DFT results

HfPd₃Al₂ (space group P-3m1), In substituting for Pd (next to 7 Al, 1 Hf and 6 Pd), 1-in-18 replacement
functional: r²SCAN-L
remark: doubtful: it includes the strain energy of another functional's geometry
substitutional energy: 2.06 eV

AgHgPS4 (space group Pc), Te substituting for S (site 1 of 4), 1 in 16
functional: r2SCAN
lattice parameter a: 6.359 Å
unit cell dimension b: 6.594 Å
length of lattice vector c: 9.876 Å
⟨dNN⟩ at the dopant site: 2.462 Å
volume change per atom: 3.138 %

ZrTi₂In₅ (space group I4/mmm), (100) surface plane, slab thickness = 10.6 Å
functional: LDA
remark: doubtful: it includes the strain energy of another functional's geometry
E_surf: 1.45 J/m²

antifluorite Mg₂Ge, (111) surface plane, slab thickness = 7.4 Å
functional: HSE06@PBE
E_vac − E_CBM: 2.45 eV

Y₂CrMnO₆ (space group P2₁/c), (010) surface plane, slab thickness = 8.5 Å
functional: r2SCAN
remark: not the ground state
IP: 4.63 eV

Fr₄RbBr₅ (space group Immm), (100) surface plane, slab thickness = 7.7 Å
functional: PBEsol
E_vac − E_CBM: 1.87 eV

CaHf₃N₄ (space group P6₃/mmc), Zr substituting for Hf (site 1 of 2), with 16.7% zirconium
functional: HSE12s
density of states within about 0.4 eV of the Fermi energy: 0.197 states/eV per atom

MgPdAuZn (space group F-43m), (110) surface plane, slab thickness = 11.1 Å
functional: HSE06
work function φ: 4.32 eV

Au₂Cu (space group I4/mmm)
functional: r²SCAN+SOC
density of states within about 0.2 eV of the Fermi energy: 0.260 states/eV per atom
average band velocity magnitude at EF: 10.75 10⁵ m/s

YPtPdIn, (110) film, about 12 Å thick, with Ga for the outermost In
functional: HISS
work function φ: 3.42 eV

MgMnSe₂ (space group P-4m2)
functional: HSE06
maximum site-projected spin moment: 4.491 μB

PbGe4O9 (space group C2), In substituting for Ge (site 3 of 3), 1 in 8
functional: HSE06
calculated widest DOS gap near the Fermi level EF: 3.849 eV
calculated energy gap between occupied and unoccupied states: 0.415 eV
net spin magnetic moment per cell: 0.999 μB
maximum site-projected spin moment: 0.274 μB

Ca₂Pd₃Sb (space group P6₃/mmc), (10-10) surface plane, slab thickness = 4.8 Å
functional: r2SCAN
work function φ: 3.05 eV

Ruddlesden-Popper Ba₂SnO₄ (space group I4/mmm), Li substituting for Sn, 1-in-5 replacement
functional: optB86b-vdW
net spin magnetic moment per cell: 2.999 μB
maximum site-projected spin moment: 0.462 μB

Cs8Ag3AuBi4 (space group C2/m)
functional: PBEsol
electron band mass: 0.20 m0

RhGe₄ (space group P3₁21), (10-10) surface plane, slab thickness = 3.6 Å
functional: WC
density of states within about 0.2 eV of the Fermi energy: 0.456 states/eV per atom